Calculated properties

compound & system & method & remark & solute segregation energy, referenced to a substitutional site in bulk Ir (negative values favour segregation) [eV] \\
\hline
sigma-5 (210)[001] symmetric tilt grain boundary in fcc Ir with S impurity & X_Ir substitutional at the GB, distance to GB plane 0.9 Å, one X atom per 0.83 nm² & r²SCAN & this method missed its lab check; the solute relaxes over 1 Å off that site & -2.00 \\